DFT results

Within B2GP-PLYP-D3(BJ)//ωB97X-D3(BJ), the gas-phase dissociation P(OEt) → P + OEt (remark: not checked against measurements; a structure keeps a stray imaginary mode) is found to have a BDE at 0 K of 3.28 eV.
the gas-phase dissociation RhCp(CO)(NMe3) → RhCp(CO) + NMe3 was studied in r²SCAN-D4//ωB97X-D3(BJ) (remark: not checked against measurements; a ground state's spin is unsure), where its BDE at 0 K equals 1.51 eV.